Simulation summary

With DFT (r2SCAN), we obtain for the recoil ejection of F from the surface of initially bare Mo(110), then modified (added F: 1.2 per nm²) (kick along the outward normal to the F atom, which has 3 F-Mo bonds to the surface and is outermost, 0.84 nm² cell at 0 K) a mean d_F-Mo to the surface prior to the kick of 2.26 Å, an atoms-in-molecules (AIM) charge on the kicked F before the impulse of -0.72 e and an average QTAIM charge of the Mo atoms directly bonded to it before the impulse of 0.14 e.